B2 Fe1 Li3 O6 (space group P2₁/c) / r²SCAN+U / largest atomic moment 3.89 μB / magnetisation 0.00 T / lead of parallel spins over the best other order -5 meV per magnetic atom
Hf2 In1 Nb1 (331) surface (space group Fm3̄m) / r2SCAN / surface energy 1.95 J/m²
Sr2BeO3 (space group Cmce) / r2SCAN / shear modulus 56 GPa / Young's modulus 144 GPa
Bi3 Cu1 Ti5 (space group P6₃/mcm) / r2SCAN / bulk modulus 113 GPa